First-principles data

Ag2ZnSnS2Te2 (Ama2) by DFT-r2SCAN → computed band gap 0.00 eV